Simulation summary

- InGaZnO₄ in the amorphous phase, O atom (bonded to 3 In; to 2 In and 1 Zn without the defect; 2.19 Å from the defect) at an O vacancy holding two H (charge +2; as one H on metal and a hydroxyl; the missing O was bonded to 3 In; nearest metals In at 2.0 Å, In at 2.1 Å, In at 2.3 Å, Zn at 3.1 Å and In at 3.2 Å): DFT-r2SCAN (remark: not checked against measurements; a learned potential made the glass; without the cell's charged background, about 0.2 eV higher per unit of positive charge; with the core hole its sign may differ) ΔE_B(O 1s, initial state) with respect to the pristine-film O average -0.60 eV, O 1s binding energy shift in the initial-state approximation, relative to the same atom without the defect 0.34 eV